According to r²SCAN, HfNi5B2 (Immm) has an imaginary dielectric function ε2 (interband only) at 3 eV of 12 and an imaginary dielectric function ε2 (interband only) at 5 eV of 7.2.
According to r²SCAN, Cu4ZnS4 (I-42m) has a Cu–S nearest-neighbor distance of 2.28 Å and a Zn–S nearest-neighbor distance of 2.36 Å.
According to r2SCAN shifted to the HSE06 gap, monoclinic Ag5LaS4 (C2/m) has an index of refraction at 27° to the a-axis for a wavelength of 589 nm of 2.84, a n (λ = 589 nm, E at 53° to c) of 2.93 and a refractive index nb at 589 nm of 2.93.
At the r²SCAN level, monoclinic Ga2La3Ge4 (C2/m) shows an imaginary dielectric function ε2 (interband only) at 0.5 eV of 40, an imaginary dielectric function ε2 (interband only) at 0.75 eV of 29, an imaginary dielectric function ε2 (interband only) at 1 eV of 27, an imaginary dielectric function ε2 (interband only) at 1.25 eV of 24, an imaginary dielectric function ε2 (interband only) at 1.5 eV of 23 and an imaginary dielectric function ε2 (interband only) at 2 eV of 18.
According to r²SCAN, BaCa2MgAu4 (R-3m) has a reflectivity for light of wavelength 450 nm of 50 %, a reflectivity for light of wavelength 550 nm of 58 %, a reflectivity for light of wavelength 633 nm of 64 % and a reflectivity for light of wavelength 650 nm of 64 %.
According to r²SCAN, tetragonal Ag2MgSb (P4/mmm) has an atomic volume of 19.9 A^3/atom.
According to r²SCAN, triclinic Mg7CaSi8O24 (P1) has a mh at 3° to [100] of 3.9 m_e and a hole mass mh at 3° off the b-axis of 36 m_e.
According to r2SCAN+rVV10 shifted to the HSE06 gap, monoclinic PdSiSe3 (C2/m) has a n(0) of 2.87, an optical dielectric constant of 8.24, a n at 589 nm of 3.46, a birefringence in the long-wavelength limit of 0.565, a birefringence Δn at 589 nm of 0.900 and a direct absorption edge (α = 1 μm⁻¹) of 2.12 eV.